At the hybrid DFT (HSE06) level, Ir_i in β-Si3N4 in P6_3/m (μ_tot(q = +1) = 2 μB, μ_tot(q = 0) = 1 μB) (remark: from an extrapolated curve; such barriers missed their lab check, and real ones can be far lower) shows a ΔEb for hole capture, q = 0 (classical, from potential energy curves along the configuration coordinate) of 0.63 eV.
At the HSE06 ΔSCF level, an O atom (bonded to 2 Si at 1.62 to 1.65 Å with an angle of 149°; 1.6 Å from the defect's centre; 0.3 Å into the Si from the interface) at a regular Si-Si bond with added 2 F (charge 0; 0.6 Å into the Si from the interface) in a stack of SiO2 on Si(001) (model 3) (remark: atoms' shifts narrowly missed their lab check; one small model of the interface; atoms move off their sites; includes this model's interface dipole) shows an O 1s BE shift (reference: mean peak position inside the amorphous SiO2, defect absent) of -0.78 eV.